Ta4N3 (space group I4/mmm), F trapped at a vacancy of N, the lowest of the inequivalent N sites, F next to 5 Ta and 4 N; r²SCAN; partial charge on fluorine from Bader analysis -0.86 e; volume of the F atom's Bader basin 8.3 Å^3
Ru(0001) with one hcp-bound O atom per four top-layer Ru atoms (2×2 periodicity), F atom (bonded to Ti, and to Ru of the surface; one of 2 alike) of intact adsorbed TiF4, coverage 0.99 per nm²; r2SCAN on r2SCAN+rVV10 geometries (remark: a bond of the surface opens); atoms-in-molecules (AIM) charge on F in the ground state -0.69 e; Bader charge on core-ionised F, counting the hole's positive charge -0.03 e; extra electrons in the adsorbate's Bader volumes with the core hole relative to the ground state (overestimate of charge transfer) 0.43; difference between the highest and lowest initial-state F 1s shifts of like atoms 0.23 eV
Si(100)-(2×1), with one F on each dimer atom, surface F atom (bonded to Si, and to Ti of the adsorbate; 0.1 Å above the adsorbate-free surface's top heavy atom) beside intact adsorbed Ti(NMe2)4, coverage 0.85 per nm²; r2SCAN on r2SCAN+rVV10 geometries (remark: partly dissociated, with a bond stretched by over 18%; at best metastable, as a reacted form is lower); atoms-in-molecules (AIM) charge on F in the ground state -0.86 e; Bader charge on core-ionised F, counting the hole's positive charge -0.10 e
bare Mo(110), F atom (bonded to Ta, and to Mo of the surface; one of 3 alike) of intact adsorbed TaF5, coverage 0.89 per nm²; r2SCAN on r2SCAN+rVV10 geometries (remark: partly dissociated, with a bond stretched by over 18%); atoms-in-molecules (AIM) charge on F in the ground state -0.71 e; Bader charge on core-ionised F, counting the hole's positive charge -0.04 e; extra electrons in the adsorbate's Bader volumes with the core hole relative to the ground state (overestimate of charge transfer) 0.63; difference between the highest and lowest initial-state F 1s shifts of like atoms 0.31 eV
cubic Y2O3 (space group Ia-3), F on O's site next to Ge on Y's site, charge -2, on the Y site with 6 O at 2.25 to 2.33 Å, atom: F with 3 Y at 2.20 to 2.38 Å and 4 O at 2.75 to 2.82 Å, part of the defect; r²SCAN; QTAIM atomic charge of F in the ground state -0.85 e
monoclinic HfO2 (-111) surface after fluorination (18.3 × 10¹⁴ F atoms/cm²), surface F atom (bonded to Hf; 0.5 Å below the adsorbate-free surface's top heavy atom) beside intact adsorbed trisilylamine, coverage 0.76 per nm²; r2SCAN on r2SCAN+rVV10 geometries (remark: the surface is metastable, as it has a lower form; a bond of the surface opens); atoms-in-molecules (AIM) charge on F in the ground state -0.68 e; Bader charge on core-ionised F, counting the hole's positive charge 0.04 e
Al2O3(0001) (α phase, clean surface), F atom (bonded to C, and to Al of the surface) of intact adsorbed CH2F2, coverage 0.73 per nm²; r2SCAN on r2SCAN+rVV10 geometries; atoms-in-molecules (AIM) charge on F in the ground state -0.70 e; Bader charge on core-ionised F, counting the hole's positive charge 0.02 e; extra electrons in the adsorbate's Bader volumes with the core hole relative to the ground state (overestimate of charge transfer) 0.13
gold (space group #225), F_i center, most stable site, F next to 4 Au; r²SCAN; partial charge on fluorine from Bader analysis -0.68 e; volume of the F atom's Bader basin 9.4 Å^3
fluorinated hexagonal (wurtzite) ZnO(10-10) with a surface F density of 11.9 nm⁻², surface F atom (bonded to Si of the adsorbate; 0.1 Å above the adsorbate-free surface's top heavy atom) beside reacted SiH2I2 (split into FH2ISi (with F from the slab, with no bond to the surface) and I (on Zn)), coverage 0.75 per nm²; r2SCAN on r2SCAN+rVV10 geometries (remark: the surface is metastable, as it has a lower form; other products may be lower); atoms-in-molecules (AIM) charge on F in the ground state -0.86 e; Bader charge on core-ionised F, counting the hole's positive charge -0.07 e
clean hexagonal La2O3(0001), F atom (bonded to 3 La of the surface; F-surface La 2.38 to 2.55 Å) of reacted NF3 (split into NO (with O from the slab, on La and O) and 3 × F (on La)), coverage 0.83 per nm²; r2SCAN on r2SCAN+rVV10 geometries (remark: other products may be lower); atoms-in-molecules (AIM) charge on F in the ground state -0.82 e
hydroxylated anatase TiO2(001), with 4.7 terminal OH per nm², F atom (bonded to Hf, and to Ti of the surface; one of 3 alike) of intact adsorbed HfF4, coverage 0.78 per nm²; r2SCAN on r2SCAN+rVV10 geometries (remark: the real surface's full reconstruction is left out); atoms-in-molecules (AIM) charge on F in the ground state -0.72 e; Bader charge on core-ionised F, counting the hole's positive charge 0.00 e; extra electrons in the adsorbate's Bader volumes with the core hole relative to the ground state (overestimate of charge transfer) 0.29; difference between the highest and lowest initial-state F 1s shifts of like atoms 0.32 eV